Calculated properties

monoclinic HfO$_2$ in P2$_1$/c, Ta-on-Hf substitution neighboring a Ba-on-Hf substitution / r2SCAN (remark: the host may rearrange around Ba_Hf–Ta_Hf(+2); a lower state of Ba_Hf–Ta_Hf(+2) may be missing; the host may rearrange around Ba_Hf(+1); a lower state of Ba_Hf(+1) may be missing) / E$_{bind}$ ((Ba$_\text{Hf}$–Ta$_\text{Hf}$)$^{2+}$ from Ba$_\text{Hf}^{1+}$ + Ta$_\text{Hf}^{1+}$, energy cost of separating the pair) 0.05 eV
hexagonal BN, Mg-on-B substitution neighboring a Be-on-B substitution / HSE06 (remark: Be_B–Mg_B(0) has rearranged away from the named sites) / E$_{bind}$ (neutral defects, energy cost of separating the pair) 1.71 eV
wurtzite OZn, S-on-O substitution neighboring a Ga-on-Zn substitution / HSE06 / E$_{bind}$ (Fermi level in the middle of the gap, energy cost of separating the pair) -0.18 eV / E$_{bind}$ (Fermi level at the conduction band minimum, energy cost of separating the pair) -0.18 eV / E$_{bind}$ (neutral defects, energy cost of separating the pair) -0.18 eV
monoclinic HfO$_4$Zr in Pc, Sr-on-Hf substitution neighboring a La-on-Zr substitution, atomically ordered alloy / PBE0 (remark: the host may rearrange around La_Zr–Sr_Hf(+1); the host may rearrange around Sr_Hf(+1)) / E$_{bind}$ ((La$_\text{Zr}$–Sr$_\text{Hf}$)$^{1+}$ from La$_\text{Zr}^{0}$ + Sr$_\text{Hf}^{1+}$, energy cost of separating the pair) 0.30 eV
diamond-cubic Ge in Fd-3m, O at an interstitial site neighboring substitutional In / r2SCAN / E$_{bind}$ ((In$_\text{Ge}$–O$_\text{i}$)$^{1-}$ from In$_\text{Ge}^{1-}$ + O$_\text{i}^{0}$, energy cost of separating the pair) -0.06 eV
wurtzite GaN in P6$_3$mc, F at an interstitial site neighboring a Ge-on-Ga substitution / r2SCAN (remark: F_i can rearrange into a lower defect) / E$_{bind}$ ((Ge$_\text{Ga}$–F$_\text{i}$)$^{2+}$ from Ge$_\text{Ga}^{1+}$ + F$_\text{i}^{1+}$, energy cost of separating the pair) -0.55 eV / E$_{bind}$ ((Ge$_\text{Ga}$–F$_\text{i}$)$^{0}$ from Ge$_\text{Ga}^{1+}$ + F$_\text{i}^{1-}$, energy cost of separating the pair) 0.46 eV
monoclinic O$_2$Zr in P2$_1$/c, Mg-on-Zr substitution neighboring a Mg-on-Zr substitution / r2SCAN (remark: the host may rearrange around Mg_Zr–Mg_Zr(-1)) / E$_{bind}$ ((Mg$_\text{Zr}$–Mg$_\text{Zr}$)$^{1-}$ from Mg$_\text{Zr}^{1-}$ + Mg$_\text{Zr}^{0}$, energy cost of separating the pair) 1.06 eV
w-AlN, Y-on-Al substitution neighboring a Li-on-Al substitution / r2SCAN (remark: the host may rearrange around Li_Al–Y_Al(+1)) / E$_{bind}$ ((Li$_\text{Al}$–Y$_\text{Al}$)$^{1+}$ from Li$_\text{Al}^{1+}$ + Y$_\text{Al}^{0}$, energy cost of separating the pair) 0.42 eV
monoclinic GaInO$_4$Zn in P2/m, Ga vacancy neighboring a Sn-on-Ga substitution, atomically ordered alloy / HSE06 (remark: the host may rearrange around Sn_Ga–v_Ga(+1); the host may rearrange around v_Ga(0); v_Ga can rearrange into a lower defect) / E$_{bind}$ ((Sn$_\text{Ga}$–V$_\text{Ga}$)$^{1+}$ from Sn$_\text{Ga}^{1+}$ + V$_\text{Ga}^{0}$, energy cost of separating the pair) 0.38 eV
β-Ga$_2$O$_3$ in C2/m, O vacancy neighboring a C-on-O substitution / PBE0 (remark: C_O–v_O(+6) may not be converged; the host may rearrange around C_O–v_O(+6)) / E$_{bind}$ ((C$_\text{O}$–V$_\text{O}$)$^{6+}$ from C$_\text{O}^{4+}$ + V$_\text{O}^{2+}$, energy cost of separating the pair) -1.96 eV
alpha-quartz O$_2$Si, C-on-O substitution neighboring an As-on-Si substitution / HSE06 (remark: As_Si–C_O(+4) may not be converged; As_Si–C_O can rearrange into a lower defect; the host may rearrange around As_Si–C_O(+4)) / E$_{bind}$ ((As$_\text{Si}$–C$_\text{O}$)$^{4+}$ from As$_\text{Si}^{1+}$ + C$_\text{O}^{2+}$ + h⁺, energy cost of separating the pair) 0.05 eV
c-Si, substitutional Te neighboring substitutional Al / r2SCAN / E$_{bind}$ ((Al$_\text{Si}$–Te$_\text{Si}$)$^{1+}$ from Al$_\text{Si}^{1-}$ + Te$_\text{Si}^{2+}$, energy cost of separating the pair) 1.29 eV / E$_{bind}$ ((Al$_\text{Si}$–Te$_\text{Si}$)$^{0}$ from Al$_\text{Si}^{1-}$ + Te$_\text{Si}^{1+}$, energy cost of separating the pair) 0.97 eV
4H-CSi, O at an interstitial site neighboring a Be-on-Si substitution / HSE06 (remark: Be_Si–O_i can rearrange into a lower defect) / E$_{bind}$ ((Be$_\text{Si}$–O$_\text{i}$)$^{0}$ from Be$_\text{Si}^{1-}$ + O$_\text{i}^{1+}$, energy cost of separating the pair) 2.58 eV / E$_{bind}$ ((Be$_\text{Si}$–O$_\text{i}$)$^{1-}$ from Be$_\text{Si}^{1-}$ + O$_\text{i}^{0}$, energy cost of separating the pair) 1.58 eV / E$_{bind}$ ((Be$_\text{Si}$–O$_\text{i}$)$^{2-}$ from Be$_\text{Si}^{2-}$ + O$_\text{i}^{0}$, energy cost of separating the pair) 0.86 eV
bixbyite In2O3 in Ia-3, W on In's site next to a vacancy of In / r2SCAN (remark: the host may rearrange around W_In–v_In(+3)) / E$_{bind}$ ((W$_\text{In}$–V$_\text{In}$)$^{3+}$ from W$_\text{In}^{3+}$ + V$_\text{In}^{0}$, energy cost of separating the pair) 1.32 eV
zinc-blende SZn, H at an interstitial site neighboring a Na-on-Zn substitution / HSE06 / E$_{bind}$ ((Na$_\text{Zn}$–H$_\text{i}$)$^{0}$ from Na$_\text{Zn}^{1-}$ + H$_\text{i}^{1+}$, energy cost of separating the pair) 0.94 eV / E$_{bind}$ ((Na$_\text{Zn}$–H$_\text{i}$)$^{2-}$ from Na$_\text{Zn}^{1-}$ + H$_\text{i}^{1-}$, energy cost of separating the pair) -0.29 eV
β-Si3N4 in P63/m, P on Si's site next to P on Si's site / r2SCAN / E$_{bind}$ ((P$_\text{Si}$–P$_\text{Si}$)$^{2+}$ from P$_\text{Si}^{1+}$ + P$_\text{Si}^{1+}$, energy cost of separating the pair) -0.69 eV / E$_{bind}$ ((P$_\text{Si}$–P$_\text{Si}$)$^{0}$ from P$_\text{Si}^{1-}$ + P$_\text{Si}^{1+}$, energy cost of separating the pair) 1.54 eV / E$_{bind}$ ((P$_\text{Si}$–P$_\text{Si}$)$^{2-}$ from P$_\text{Si}^{1-}$ + P$_\text{Si}^{1-}$, energy cost of separating the pair) 0.40 eV
A-type La$_2$O$_3$, La vacancy neighboring a Zr-on-La substitution / HSE06 (remark: a level of Zr_La(0) may be missing) / E$_{bind}$ ((Zr$_\text{La}$–V$_\text{La}$)$^{3-}$ from Zr$_\text{La}^{0}$ + V$_\text{La}^{3-}$, energy cost of separating the pair) 0.41 eV
2H-Se$_2$W in P6$_3$/mmc, W vacancy neighboring a P-on-Se substitution / HSE06 (remark: P_Se–v_W(-3) may not be converged; P_Se–v_W can rearrange into a lower defect) / E$_{bind}$ ((P$_\text{Se}$–V$_\text{W}$)$^{3-}$ from P$_\text{Se}^{1-}$ + V$_\text{W}^{2-}$, energy cost of separating the pair) -0.38 eV
sinoite (N$_2$OSi$_2$), F-on-O substitution neighboring a B-on-Si substitution / HSE06 (remark: B_Si–F_O(-2) is lower with its parts further apart; the host may rearrange around B_Si–F_O(-2)) / E$_{bind}$ (Fermi level at the conduction band minimum, energy cost of separating the pair) -1.47 eV
α-Al$_2$O$_3$, Si-on-Al substitution neighboring a C-on-O substitution / r2SCAN / E$_{bind}$ ((C$_\text{O}$–Si$_\text{Al}$)$^{3+}$ from C$_\text{O}^{2+}$ + Si$_\text{Al}^{1+}$, energy cost of separating the pair) -0.14 eV / E$_{bind}$ ((C$_\text{O}$–Si$_\text{Al}$)$^{2+}$ from C$_\text{O}^{1+}$ + Si$_\text{Al}^{1+}$, energy cost of separating the pair) 0.46 eV / E$_{bind}$ ((C$_\text{O}$–Si$_\text{Al}$)$^{1+}$ from C$_\text{O}^{0}$ + Si$_\text{Al}^{1+}$, energy cost of separating the pair) 0.84 eV / E$_{bind}$ ((C$_\text{O}$–Si$_\text{Al}$)$^{0}$ from C$_\text{O}^{1-}$ + Si$_\text{Al}^{1+}$, energy cost of separating the pair) 1.52 eV / E$_{bind}$ ((C$_\text{O}$–Si$_\text{Al}$)$^{1-}$ from C$_\text{O}^{2-}$ + Si$_\text{Al}^{1+}$, energy cost of separating the pair) 2.22 eV / E$_{bind}$ ((C$_\text{O}$–Si$_\text{Al}$)$^{3-}$ from C$_\text{O}^{2-}$ + Si$_\text{Al}^{1-}$, energy cost of separating the pair) 1.17 eV
cassiterite (O$_2$Sn), O vacancy neighboring the O vacancy / HSE06 (remark: v_O–v_O(+4) may not be converged) / E$_{bind}$ (Fermi level at the valence band maximum, energy cost of separating the pair) -0.91 eV
cubic O$_3$Sc$_2$ in Ia-3, F-on-O substitution neighboring a F-on-O substitution / HSE06 / E$_{bind}$ (Fermi level at the host's own trapped hole's level, energy cost of separating the pair) -0.24 eV / E$_{bind}$ (Fermi level in the middle of the gap, energy cost of separating the pair) -0.24 eV / E$_{bind}$ (Fermi level at the conduction band minimum, energy cost of separating the pair) 0.02 eV / E$_{bind}$ (neutral defects, energy cost of separating the pair) 0.30 eV
HfSiO4 in I41/amd, vacancy of Hf next to a vacancy of O / PBE0 (remark: v_Hf(-4) may not be converged) / E$_{bind}$ ((V$_\text{Hf}$–V$_\text{O}$)$^{2-}$ from V$_\text{Hf}^{4-}$ + V$_\text{O}^{2+}$, energy cost of separating the pair) 3.80 eV / E$_{bind}$ ((V$_\text{Hf}$–V$_\text{O}$)$^{3-}$ from V$_\text{Hf}^{4-}$ + V$_\text{O}^{1+}$, energy cost of separating the pair) 2.66 eV
ZrSiO4 in I41/amd, Al on Si's site next to P on Si's site / HSE06 / E$_{bind}$ (Fermi level at the valence band maximum, energy cost of separating the pair) -0.15 eV / E$_{bind}$ (Fermi level in the middle of the gap, energy cost of separating the pair) 0.26 eV / E$_{bind}$ (neutral defects, energy cost of separating the pair) 5.62 eV